{"compound": "gas-phase ion-pair formation e⁻ + Ge(CH2tBu)Cl3 → Ge(CH2tBu)Cl2⁺ + Cl⁻ + e⁻", "method": "PBE0-D3(BJ)//ωB97X-D3(BJ)", "remark": "not checked against measurements", "0 K thermochemical limit for the reaction [eV]": 7.64}